Computed values

Calculations on LaMg3Pt [P21/m] with DFT (r2SCAN) yield a resistivity times mean free path along worst axis of 30.6 ×10⁻¹⁶ Ω m².

With DFT (r2SCAN), we obtain for orthorhombic Ta<sub>3</sub>Nb<sub>2</sub>W<sub>3</sub> [Immm, #71] a resistivity times mean free path along worst axis of 10.3 ×10⁻¹⁶ Ω m².

With DFT (r2SCAN), we obtain for orthorhombic Y<sub>2</sub>ReC<sub>2</sub> [Pnma, #62] a resistivity times mean free path along worst axis of 34.4 ×10⁻¹⁶ Ω m².

With DFT (r2SCAN), we obtain for rhombohedral RhTi<sub>3</sub>Te<sub>6</sub> [R-3, #148] a resistivity times mean free path along worst axis of 32.6 ×10⁻¹⁶ Ω m².

Calculations on CeCoOs [Imma] with DFT (r2SCAN) yield a resistivity times mean free path along worst axis of 21.3 ×10⁻¹⁶ Ω m² and a spin polarisation of current of 34 %.

With DFT (r2SCAN), we obtain for tetragonal ScMnAl<sub>5</sub> [P4/mmm, #123] a resistivity times mean free path along worst axis of 21.9 ×10⁻¹⁶ Ω m².

With DFT (r2SCAN), we obtain for tetragonal TbOs<sub>2</sub>Si<sub>2</sub> [I4/mmm, #139] a resistivity times mean free path along worst axis of 14.5 ×10⁻¹⁶ Ω m².

With DFT (r2SCAN), we obtain for hexagonal AlTa<sub>3</sub>S<sub>6</sub> [P6<sub>3</sub>/mcm, #193] a resistivity times mean free path along worst axis of 685 ×10⁻¹⁶ Ω m².

With r2SCAN+U, we obtain for monoclinic TlCu<sub>2</sub>ZrF<sub>8</sub> [C2/m, #12] a resistivity times mean free path along worst axis of 627 ×10⁻¹⁶ Ω m² and a spin polarisation of current of -100 %.

Calculations on tetragonal WNi<sub>9</sub>Zn<sub>2</sub> [P4/mmm, #123] with DFT (r2SCAN) yield a resistivity times mean free path along worst axis of 140 ×10⁻¹⁶ Ω m².

Calculations on trigonal Ni<sub>2</sub>Cu [P-3m1, #164] with DFT (r2SCAN) yield a resistivity times mean free path along worst axis of 6.83 ×10⁻¹⁶ Ω m² and a spin polarisation of current of 38 %.

Calculations on trigonal NiZnSb<sub>2</sub> [P-3m1, #164] with DFT (r2SCAN) yield a resistivity times mean free path along worst axis of 16.2 ×10⁻¹⁶ Ω m².

With DFT (r2SCAN), we obtain for tetragonal Fe<sub>4</sub>Co [I4/mmm, #139] a resistivity times mean free path along worst axis of 12.6 ×10⁻¹⁶ Ω m² and a spin polarisation of current of 58 %.

With DFT (r2SCAN), we obtain for orthorhombic Ti<sub>2</sub>TaC<sub>3</sub> [Pnma, #62] a resistivity times mean free path along worst axis of 13.2 ×10⁻¹⁶ Ω m².

Calculations on tetragonal ErV<sub>2</sub>Ga<sub>4</sub> [I4/mmm, #139] with DFT (r2SCAN) yield a resistivity times mean free path along worst axis of 42.2 ×10⁻¹⁶ Ω m².

With DFT (r2SCAN), we obtain for tetragonal AgGa<sub>2</sub>Al<sub>9</sub> [P4/mmm, #123] a resistivity times mean free path along worst axis of 8.87 ×10⁻¹⁶ Ω m².